* W2SiP in P4mm: DFT (LDA) near-Fermi-level density of states (DOS, window half-width ≈ 0.2 eV) 0.278 states/eV per atom, mean Fermi speed 6.281 10⁵ m/s
* AgScIrPt in F-43m: DFT (LDA) near-Fermi-level density of states (DOS, window half-width ≈ 0.2 eV) 0.651 states/eV per atom, mean Fermi speed 4.349 10⁵ m/s